LaRh (Cmcm): theory against experiment

Formation energy. Calculations give -0.883 eV/atom with HSE06+D3, -0.665 eV/atom with DFT-PBEsol, -0.692 eV/atom with vdW-DF-cx, -0.874 eV/atom with hybrid DFT (HSE06), -0.85 eV/atom with HSEsol, -0.72 eV/atom with RPBE, -0.743 eV/atom with r²SCAN+D4, -0.79 eV/atom with SCAN, -0.914 eV/atom with PBE0, -0.768 eV/atom with DFT (r2SCAN), -0.712 eV/atom with DFT-PBE, -0.716 eV/atom with PET-OMat (a learned potential that was trained on PBE), at its own relaxed structure and not DFT's, -0.678 eV/atom with DFT (LDA) and -0.61 eV/atom with RPA, on the r²SCAN structure. Measurements give -113 kJ/mol, or -0.584 eV/atom (formation enthalpy, 298 K, high temperature calorimetry).